Computed values

Compound & Symmetry & Case & Functional & Remark & Result \\
\hline
RbHgBr3 & Pm-3m & on the lattice of CsHgBr3 & DFT (r2SCAN) & - & mean distance to the nearest neighbour 3.037 Å; mean distance from the Rb site to its 12 nearest neighbours 3.966 Å \\
TaPd$_2$Au intermetallic & I4/mmm, tetragonal & - & PET-OMat-S (machine-learned potential) & - & bulk modulus 198 GPa \\
Pd$_2$Si (palladium silicide) & P6$_3$/mmc, hexagonal & at 10 GPa & TPSS & - & density of states within about 0.2 eV of the Fermi level 0.421 states/eV per atom \\
Ta$_3$Hf$_4$ intermetallic & I4/mmm, tetragonal & - & DFT (PBEsol) & - & lowest optical phonon at the zone centre (negative if imaginary) 48.26 cm⁻¹ \\
Mg4PdHg2 & R-3m & - & BEEF-vdW & - & volume 21.6 Å³ per atom \\
Cs$_2$NiTe$_2$ (cesium nickel telluride) & C2/m, monoclinic & - & MACE-MPA-0 (machine-learned potential) & - & formation energy -0.66 eV per atom \\
Cs2CdS2 & Ibam & - & hybrid DFT (HSE06) & - & formation energy -1.08 eV per atom \\
Y3PS2 & C2/m & C2/m order & DFT (PBEsol) & - & volume 20.9 Å³ per atom \\
TaMoCN & P3m1, trigonal & P3m1 order with 6% unlike pairs & DFT (r2SCAN) & - & volume 10.7 Å³ per atom \\
Pb$_2$ZrO$_4$ (lead zirconium oxide) & I4/mmm, tetragonal & - & LAK & - & volume 16.3 Å³ per atom \\
TiNi$_3$Au$_2$ intermetallic & Cmmm, orthorhombic & on the lattice of TiPd3Au2 & DFT (PBEsol) & - & theoretical band gap 0.00 eV \\
Ca$_5$MnSe$_6$ (calcium manganese selenide) & C2/m, monoclinic & - & hybrid DFT (HSE06) & - & volume 25.3 Å³ per atom \\
Sc$_4$In$_2$BN$_7$ & I4mm, tetragonal & - & DFT (r2SCAN) & - & density 5.405 g/cm³; mean distance to the nearest neighbour 2.004 Å; lattice constant a 3.251 Å; lattice constant c 30.12 Å; mean distance from the B site to its 6 nearest neighbours 2.062 Å \\
Mg$_2$Sc$_2$Li intermetallic & I4/mmm, tetragonal & +3% biaxial strain in the (100) plane & LAK & doubtful: the average over energy may be far from the value at the Fermi level itself, and can even change the other way & density of states within about 0.2 eV of the Fermi level 0.834 states/eV per atom \\
Pt5LiAg2 & I4/mmm & +3% biaxial strain in the (001) plane & DFT (r2SCAN) & - & volume 15.6 Å³ per atom \\
TaW$_2$Mo$_8$ intermetallic & C2/m, monoclinic & - & hybrid DFT (HSE06) & - & volume 15.7 Å³ per atom \\
Al$_2$Te$_3$ (aluminum telluride) & I4$_1$md, tetragonal & - & DFT (r2SCAN) & - & elastic constant C13 7.56 GPa; elastic constant C33 32.24 GPa; elastic constant C44 15.08 GPa; Poisson's ratio (Hill average) 0.238; longitudinal speed of sound in a polycrystal 3.074 km/s; transverse speed of sound in a polycrystal 1.802 km/s \\
C$_{10}$H$_8$N$_2$ & P2$_1$/c, monoclinic & - & rVV10 & doubtful & hole mass (harmonic mean over directions) 3.965 m_e \\
HfFeRhIn intermetallic & P$\bar{4}$2m, tetragonal & - & MACE-MPA-0 (machine-learned potential) & - & formation energy -0.41 eV per atom \\
NbPt$_3$ intermetallic & Pmmn, orthorhombic & +1% biaxial strain in the (001) plane & MS-PBEl & - & theoretical band gap 0.00 eV \\
BaAu2Al2 & P4/nmm & at 1 GPa & DFT (r2SCAN) & - & theoretical band gap 0.00 eV \\
Rb2PbHfSe4 & P2/m & - & SCAN+rVV10 & - & formation energy -1.25 eV per atom \\
Pb2Ge3 & R3m & - & BEEF-vdW & doubtful: it includes the strain energy of another functional's geometry & formation energy 0.26 eV per atom \\
Sr$_2$RhFeSi$_2$ (strontium rhodium iron silicide) & P$\bar{4}$m2, tetragonal & - & DFT (PBEsol) & - & density of states within about 0.2 eV of the Fermi level 0.740 states/eV per atom \\
Li$_4$OBr$_2$ & I4/mmm, tetragonal & +1% biaxial strain in the (110) plane & r2SCAN-L & - & volume 15.1 Å³ per atom \\
Pd$_3$Al intermetallic & Cmmm, orthorhombic & - & hybrid DFT (HSE06) & - & density of states within about 0.2 eV of the Fermi level 0.302 states/eV per atom \\
orthorhombic Rb$_2$KCs$_3$O$_6$ & Imm2 & - & SevenNet-l3i5 (machine-learned potential) & - & volume 25.2 Å³ per atom \\
CoIr$_2$Zn intermetallic & P4mm, tetragonal & - & DFT (PBEsol) & - & magnetic moment 0.25 μB per atom \\
Ir$_3$InB (iridium indium boride) & R$\bar{3}$m, rhombohedral & - & DFT (PBEsol) & - & formation energy -0.14 eV per atom \\
ZnTiH$_6$ (zinc titanium hydride) & Fm$\bar{3}$m, cubic & - & PET-MAD-S 1.6 (machine-learned potential) & doubtful: the cell is unstable against strain in DFT & bulk modulus 53 GPa \\
YAl intermetallic & Cmcm, orthorhombic & - & hybrid DFT (HSE06) & doubtful: it relaxed to a cell whose proportions differ from the given one's by over 8% & formation energy -0.50 eV per atom \\
Lu$_2$Cr$_2$C$_3$ (lutetium chromium carbide) & C2/m, monoclinic & +0.8% biaxial strain in the (100) plane & DFT (r2SCAN) & - & longest distance from Lu to its first shell of neighbours 2.558 Å; strain normal to the (100) plane -0.850 % \\